Calculated properties

compound  method  VBM of the film relative to the substrate [eV]  CBM of the film relative to the substrate [eV]
Ag2SiS3(001) (P21/c)/RuGe(100) (P213) heterostructure  r2SCAN+rVV10 with HSE06 band edges  -0.570  1.39